First-principles data

| Compound | Space group | Functional | Lowest zone-center optical phonon frequency (negative if imaginary) [cm-1] |
|---|---|---|---|
| YPt2Ag | I4/mmm, No. 139 | BEEF-vdW | 96.59 |